compound  space group  system  functional  remark  substitution energy [eV]
Ti4Co7Ge3Si3  R3m, no. 160  nickel on the cobalt site (NiCo) (12-fold site), 1/14 substitution  PET-OMat-S (machine-learned potential)  -  -0.05
Rb2ZnTe2  Ibam, no. 72  selenium on the tellurium site (SeTe), 1/12 substitution  PET-OMat-S+D3(BJ) (machine-learned potential)  -  -0.40
La2Au4AgGa3  C222, no. 21  cobalt on the gold site (CoAu) (site 2 of 3), 1/12 substitution  PBEsol  -  0.71
Ni  Fm-3m  Sb substituting for Ni, 1 in 27  HSE06  doubtful: the cells may be in different spin or electronic states, so their differences needn't come from the stated change  -2.89
ZrCo3Si2  P6/mmm, no. 191  tin on the silicon site (SnSi), 1/12 substitution  PET-OMAD-S (machine-learned potential)  -  2.72
chalcopyrite CdSiSb2  -  vanadium on the silicon site, 1/8 substitution  r²SCAN+D3(BJ)-ATM  doubtful  0.69
Ag2InGaSe2Te2  C2  Sb substituting for Se, 1 in 8  r²SCAN+rVV10  doubtful: it includes the strain energy of another functional's geometry  1.54
In3Ga4As2Sb5  P1  Ge substituting for As (next to 3 Ga and 1 In), 1 in 4  r2SCAN  doubtful  0.87
YHBrI  P-6m2, no. 187  hafnium on the yttrium site (HfY) (site 2 of 2), 1/8 substitution  r²SCAN+rVV10  doubtful: it includes the strain energy of another functional's geometry  3.33
MgLa2Zn4Si3  C222, no. 21  aluminum on the zinc site (AlZn) (site 1 of 3), 1/12 substitution  r²SCAN+SOC  -  0.35
IrNiSi  F-43m, no. 216  gallium on the silicon site (GaSi), 1/8 substitution  r²SCAN+SOC  -  1.64
CuBC4N4  P-43m  F substituting for C, 1 in 16  HSE06  doubtful: this method may have relaxed the cell to another structure than the given one  2.30
Y2IrRh  Fm-3m  Ni substituting for Ir, 1 in 8  HSE06  -  1.21
In2Al5As7  R3m, no. 160  zinc on the indium site (ZnIn) (site 1 of 2), 1/6 substitution  LDA  doubtful: it includes the strain energy of another functional's geometry  0.34
Gd3InO6  Cmc21  Sn substituting for In, 1 in 4  PET-OMat-S (machine-learned potential)  -  0.55
Sn2GeSi2  C2/m, no. 12  gallium on the germanium site (GaGe), 1/6 substitution  optB86b-vdW  doubtful: it includes the strain energy of another functional's geometry  0.02
Zr3Co4Ge4  C2/m, no. 12  iron on the cobalt site (FeCo), 1/12 substitution  PBEsol  doubtful: it relaxed to a cell whose proportions differ from the given one's by over 8%  0.40
Hf5ZrC4N2  P3m1, no. 156  sulfur on the carbon site (SC) (site 1 of 4), 1/16 substitution  PBEsol  -  0.76
SrMg2Sn4  P-1, no. 2  germanium on the tin site (GeSn) (site 4 of 4), 1/16 substitution  PBEsol  -  0.10
mullite-type Bi2Al4O9  -  cobalt on the aluminum site (CoAl) (6-fold site), 1/8 substitution  r2SCAN  -  5.17
Zr4NiCu  I422  Ta substituting for Zr, 1 in 16  LDA  doubtful: it includes the strain energy of another functional's geometry  0.44
Au3In3BiSb2  P3m1  Pt substituting for Au (next to 4 In and 4 Sb), 1 in 12  r2SCAN  doubtful  -1.07
Al8P5Sb3  Amm2  Ge substituting for P (site 1 of 4), 1 in 20  r2SCAN  -  1.85
Pt2In3  P-3m1, no. 164  palladium on the indium site (PdIn) (6-fold site), 1/18 substitution  r2SCAN  doubtful: it includes the strain energy of another functional's geometry  0.64
Y3Ag2Al7  C2/m  Pb substituting for Al (6-fold site), 1 in 21  r²SCAN+rVV10  doubtful: it includes the strain energy of another functional's geometry  1.12
Nb2Ru6B  Fm-3m  Ti substituting for Nb, 1 in 8  PBEsol  -  -0.10
In2Al3As4Sb  I-4m2, no. 119  sulfur on the arsenic site (SAs) (site 2 of 2), 1/12 substitution  LDA  doubtful: it includes the strain energy of another functional's geometry  0.01
W6IrAl  Pm-3, no. 200  tin on the aluminum site (SnAl), 1/4 substitution  r2SCAN  -  1.65
FePtPdNi5  P4/mmm, no. 123  aluminum on the nickel site (AlNi) (next to 4 Fe and 8 Ni), 1/20 substitution  PBEsol  -  -1.42
HfAsP  P4/nmm, no. 129  zirconium on the hafnium site (ZrHf), 1/8 substitution  r2SCAN  doubtful: the cells may differ in a second way, such as a distortion that only some of them made, so their differences needn't come from the stated change  -0.32
Nb5Ir7  Pmm2  Ag substituting for Ir (site 5 of 5), 1 in 14  PBEsol  -  1.61
Ba2PtInO6  Fm-3m  P substituting for O, 1 in 24  PBEsol  -  4.76